1. cubic BaTiO3, under uniaxial strain of -1% in the [001] direction: revPBE effective mass of electrons 0.58 m0 [experimental value: unstrained BaTiO3 (phase not stated): electron mass 10 m_e (smallest effective mass, slightly oxygen-deficient)]
2. O6 Pb2 Ti1 Zr1 [P4/mmm]: r2SCAN+rVV10 (remark: doubtful) effective mass of electrons 0.81 m0